compound & space group & system & method & effective mass of electrons [m_e] \\
\hline
monoclinic As$_{2}$S$_{2}$Se & P2$_{1}$/c, no. 14 & ultrathin sheet, 2 layers & r²SCAN+D3(BJ) & 1.06 \\